According to PBEsol, In₂ScGa₂AlN₆ [Cm, #8] (+0.5% uniaxial strain along [001]) has a maximum first-shell bond length around nitrogen of 2.210 Å and an avg. transverse strain εT of -0.156 %.
According to PBE+D3(BJ), CdZn₂S₃ [I-4m2, #119] has an average volume per atom of 21.4 A^3/atom.
At the r²SCAN+D3(BJ) level, ordered MgS₀.₅Se₀.₅ [P-4m2, #115] (-1.6% uniaxial strain along [001]) shows an average volume per atom of 24.0 A^3/atom.
At the PBE0 level, Pb₂ZrTiO₆ [Fm-3m, #225] (remark: doubtful: the step to a band edge, which was taken from another method's bands, may not hold here) shows a theoretical min. direct gap of 4.658 eV.